compound	case	functional	remark	mean N-Al bond length to the surface [Å]	mean Bader charge of the largest adsorbed fragment of a molecule [e]	Δμz of the cell relative to the uninhibited surface, with z along the outward normal and positive meaning positive end outward [e Å]
amorphous Al2O3 surface with an OH density of 7.2 nm⁻²	full inhibitor layer of pyridine (bound by pyridine → pyridine*), 1.11 nm² supercell, coverage of 0.9 molecules/nm²	r²SCAN+rVV10	one more molecule would fit; one patch of a glass that a learned potential made; the slab has a lower form	2.04	0.01	0.66